V4Ir4Zn3Cu (I4mm)
functional: DFT (r2SCAN)
density: 12.67 g/cm³
mean distance to the nearest neighbour: 2.527 Å
lattice constant a: 4.203 Å
lattice constant c: 18.28 Å
mean distance from the Ir site to its 14 nearest neighbours: 2.773 Å

GaB3N2P2, sheet
functional: HSEsol
remark: doubtful
electron affinity: 3.29 eV

Y4Rh3Pt (P4/mmm)
functional: PET-MAD-S 1.6 (machine-learned potential)
shear modulus (Hill average): 37.31 GPa
Young's modulus (Hill average): 99.71 GPa
elastic constant C11: 151.2 GPa
elastic constant C12: 76.83 GPa
elastic constant C13: 75.96 GPa
elastic constant C33: 152.4 GPa

rhombohedral potassium metaniobate, [11-20]–[1-100] shear strain: +2.25%
functional: HSE06+BSE
binding energy of the lowest direct exciton: 0.696 eV
energy of the lowest bright exciton: 4.061 eV
refractive index at 589 nm with excitons: 2.328
expt.: unstrained KNbO3 (Amm2): refractive index = 2.33 (at 633 nm)

AgAsMnTe$_4$Zn (I-4, no. 82)
functional: DFT (r2SCAN)
volume: 31.8 Å³/atom

B20 GeRu, under uniaxial strain of +1.5% in the [001] direction
functional: PET-OMat-S (machine-learned potential)
energy relative to the unstrained cell: 1.297 meV/atom
uniaxial stress, positive in tension: 1.815 GPa

zinc gallium sulfide (P-3m1, no. 164), under 4 GPa
functional: HSE06+D3
theoretical band gap: 1.83 eV

Sb$_2$Se$_6$Sn$_3$ (P-31m, no. 162)
functional: PET-MAD-S 1.6 (machine-learned potential)
elastic constant C44: 25.06 GPa
Poisson's ratio (Hill average): 0.286
longitudinal speed of sound in a polycrystal: 3.477 km/s
transverse speed of sound in a polycrystal: 1.903 km/s
elastic Debye temperature: 206.1 K

InZnI3 (C2/m)
functional: DFT (r2SCAN)
onset of strong absorption (10 per μm): 3.411 eV
reflectance at 589 nm: 17.83 %
refractive index at 589 nm: 2.462
extinction coefficient at 589 nm: 0.000
refractive index at 193 nm: 1.568
extinction coefficient at 193 nm: 1.287

FeCoPtNi (Pmmm)
functional: DFT (PBEsol)
volume: 11.9 Å³/atom

trizinc dinitride (R-3c, no. 167)
functional: PET-MAD-S 1.6 (machine-learned potential)
volume: 11.3 Å³/atom

Al$_4$Cu$_2$MoNb (P-4m2, no. 115)
functional: v2-sregTM
density of states within about 0.4 eV of the Fermi level: 0.623 states/eV per atom

MgCdZn2O4 (I-42m)
functional: hybrid DFT (HSE06)
theoretical smallest direct gap: 2.469 eV
hole mass (harmonic mean over directions): 0.934 m_e

C$_6$H$_2$B$_2$Cl$_2$Te$_4$ (P-1, no. 2), under 2 GPa
functional: rVV10
mean electron mass: 0.70 m_e

Nb2Si5C4Ge3 (R3m), at 1 GPa
functional: DFT (PBEsol)
density of states within about 0.4 eV of the Fermi level: 0.422 states/eV per atom

double perovskite barium yttrium niobate
functional: WC
remark: doubtful
mean electron mass: 0.65 m_e